Computed values

Crystal  Space group  Theory  Crystal elongation from the Wulff construction  Equilibrium morphology flatness  Wulff area ratio A_{hkl}/A_total for the dominant form [%]  ⟨γ⟩_Wulff [J/m2]  5 nm particle formation energy [eV atom⁻¹]  Wadell sphericity of the Wulff polyhedron
Ba3CoC3N3  P63/m  r²SCAN+rVV10  1.24  1  67  0.67  -0.641  0.874